monoclinic HfZrN2IBr (P2, #3), substitutional C on the N site (CN) by r2SCAN+rVV10, against HSE06's band edges -> classical capture barrier 3.50 eV, acceptor-related photoluminescence band maximum ħω_max 1.96 eV
TeSeO4 (Ima2), N on O's site by r2SCAN, against HSE06's band edges -> classical capture barrier 1.25 eV, acceptor-related photoluminescence band maximum ħω_max 2.27 eV